First-principles data

According to r2SCAN+rVV10, a sheet of CaTlSCl (remark: doubtful) has an electron affinity χ of 4.02 eV.